Calculated properties

1. GaCl$_2$(H$_2$O)-NH$_2$ + H$_2$O$_2$ reaction in water (Ga–N bond oxidation, cluster model of GaN), 1 M etchant, +3 explicit H2O, multi-step oxidation: PBE0-D3(BJ)/SMD//B3LYP-D4 (remark: this method missed its lab check; the metal has fewer neighbors than in many solids, so may react far more easily than its film; the metal may hold too few waters; ωB97M-V's barriers on metals are below measured ones) activation free energy at 25 °C (largest rise from the reactants or any earlier minimum) 158.3 kJ mol⁻¹, lg(k/s⁻¹) per bond from Eyring theory at 25 °C and c(etchant) = 1 mol/L -14.9
2. SiH$_2$(OH)-SiF$_3$ + HO$_2$⁻ reaction in water (Si–Si bond oxidation, silicon cluster model), 1 M etchant, +3 explicit H2O, multi-step oxidation: ωB97M-V/C-PCM//B3LYP-D4 (remark: this method missed its lab check) activation free energy at 25 °C (largest rise from the reactants or any earlier minimum) 37.8 kJ mol⁻¹, lg(k/s⁻¹) per bond from Eyring theory at 25 °C and c(etchant) = 1 mol/L 6.2
3. cleavage of the Zr–O bond by H$_2$O$_2$ (O–O bond retained) in water for the Zr(OH)$_3$-OZr(OH)$_3$ cluster model of ZrO$_2$, 1 M etchant, 3 more waters treated explicitly, bond from the metal to the incoming group forms first: PBE0-D3(BJ)/SMD//B3LYP-D4 (remark: this method missed its lab check; the metal has fewer neighbors than in many solids, so may react far more easily than its film; the metal may hold too few waters; ωB97M-V's barriers on metals are below measured ones; forms with a further bridge, which can be much lower, were left out) activation free energy at 25 °C (largest rise from the reactants or any earlier minimum) 60.9 kJ mol⁻¹, lg(k/s⁻¹) per bond from Eyring theory at 25 °C and c(etchant) = 1 mol/L 2.1
4. the aqueous cleavage of the Al-N bond of [Al(OH)3-NH2]⁻ (a cluster model of AlN in an alkali) by HF with H3O⁺, 3 further explicit waters, etchant at 1 mol/L, its parts already together, a path on which the metal first binds the new group: r²SCAN-D4/SMD//B3LYP-D4 (remark: this method missed its lab check; the metal has fewer neighbors than in many solids, so may react far more easily than its film; the metal may hold too few waters; ωB97M-V's barriers on metals are below measured ones) activation free energy at 25 °C (largest rise from the reactants or any earlier minimum) 28.4 kJ mol⁻¹, log10 of the per-bond transition state theory rate in s⁻¹ at 25 °C with 1 M preformed etchant complex 7.8
5. Si–O bond-breaking reaction in NH$_3$-assisted aqueous hydrolysis of a low-k organosilicate, modeled by the Si(CH$_3$)$_3$-OSiH$_3$ cluster, 3 additional explicit waters, etchant concentration 1 mol/L, associative mechanism, alternative to the lowest-energy path located: PBE0-D3(BJ)/SMD//B3LYP-D4 (remark: this method missed its lab check) activation free energy at 25 °C (largest rise from the reactants or any earlier minimum) 97.0 kJ mol⁻¹
6. Si–N bond scission in Si(NH$_2$)$_3$-NHBH$_2$, a molecular model of SiBN, via acidic hydrolysis with H$_3$O⁺ in water, extra explicit waters: 3, etchant: 1 M, mechanism: associative: ωB97M-V/C-PCM//B3LYP-D4 (remark: this method missed its lab check; probably overstates the barrier, as another protonated group would leave first; ωB97M-V's Si-N barriers are far below those from measured etch rates) activation free energy at 25 °C (largest rise from the reactants or any earlier minimum) 138.2 kJ mol⁻¹, lg(k/s⁻¹) per bond from Eyring theory at 25 °C and c(etchant) = 1 mol/L -11.4
7. the aqueous cleavage of the Al-O bond of Al(OH)F(H2O)-OAl(OH)2(H2O) (a cluster model of Al2O3) by acid hydrolysis with H3O⁺, 3 further explicit waters, etchant at 1 mol/L, hydrolysis: ωB97M-V/SMD//B3LYP-D4 (remark: this method missed its lab check; the metal has fewer neighbors than in many solids, so may react far more easily than its film; the metal may hold too few waters; ωB97M-V's barriers on metals are below measured ones; forms with a further bridge, which can be much lower, were left out) activation free energy at 25 °C (largest rise from the reactants or any earlier minimum) 62.9 kJ mol⁻¹, lg(k/s⁻¹) per bond from Eyring theory at 25 °C and c(etchant) = 1 mol/L 1.8
8. aqueous cleavage of the Si-Si bond of SiH2(OH)-SiH2BH3⁻ (a cluster model of boron-doped silicon) by HF, extra explicit waters: 3, etchant: 1 M, mechanism: associative: PBE0-D3(BJ)/SMD//B3LYP-D4 (remark: this method missed its lab check) activation free energy at 25 °C (largest rise from the reactants or any earlier minimum) 130.5 kJ mol⁻¹, lg(k/s⁻¹) per bond from Eyring theory at 25 °C and c(etchant) = 1 mol/L -10.1
9. H$_2$F$_3$⁻-mediated Si–O bond scission in the SiO$_2$ model cluster Si(OSiH$_3$)F$_2$-OSiH$_3$ in water, 3 additional explicit waters, etchant concentration 1 mol/L, associative mechanism, alternative to the lowest-energy path located: r²SCAN-D4/SMD//B3LYP-D4 (remark: this method missed its lab check) activation free energy at 25 °C (largest rise from the reactants or any earlier minimum) 28.7 kJ mol⁻¹
10. acid-assisted hydrolytic rupture of the Si–F bond in SiH$_2$(SiH$_3$)–F (a cluster mimicking halogen-etched silicon) by the H$_3$O⁺ ion in aqueous media, extra explicit waters: 3, etchant: 1 M, mechanism: associative: r²SCAN-D4/SMD//B3LYP-D4 (remark: this method missed its lab check; probably too high, as the hydronium must stay beside the bond) activation free energy at 25 °C (largest rise from the reactants or any earlier minimum) 70.8 kJ mol⁻¹, lg(k/s⁻¹) per bond from Eyring theory at 25 °C and c(etchant) = 1 mol/L 0.4
11. acid hydrolysis of the Si–N bond in the silicon nitride cluster model Si(NH$_2$)$_2$(OH)-NHSiH$_3$ by H$_3$O⁺ in aqueous solution, no further explicit waters, etchant at 1 mol/L, associative path: ωB97M-V/SMD//B3LYP-D4 (remark: this method missed its lab check; probably overstates the barrier, as another protonated group would leave first; with so few waters the separated reactants lie too high, so the etchant seems too reactive; ωB97M-V's Si-N barriers are far below those from measured etch rates) activation free energy at 25 °C (largest rise from the reactants or any earlier minimum) 123.9 kJ mol⁻¹, lg(k/s⁻¹) per bond from Eyring theory at 25 °C and c(etchant) = 1 mol/L -8.9
12. aqueous cleavage of the Si-H bond of Si(SiH3)(PH2)(OH)-H (a cluster model of silicon with phosphorus) by OH⁻, extra explicit waters: 3, etchant: 1 M, mechanism: associative: LC-ωPBE-D3(BJ)/SMD//B3LYP-D4 (remark: this method missed its lab check) activation free energy at 25 °C (largest rise from the reactants or any earlier minimum) 56.2 kJ mol⁻¹, lg(k/s⁻¹) per bond from Eyring theory at 25 °C and c(etchant) = 1 mol/L 2.9